Computed values

With DFT-HSE06, we obtain for Er on the Si site (ErSi) in α-trisilicon tetranitride (P31c) (6c site, 4-fold coordinated by nitrogen, average site–N distance 1.74 Å) a closest erbium–nitrogen distance, charge state +1 of 2.17 Å, an erbium displacement from the lattice site in the +1 charge state of 1.93 Å, a closest erbium–nitrogen distance, charge state -1 of 2.09 Å and an erbium displacement from the lattice site in the -1 charge state of 0.17 Å.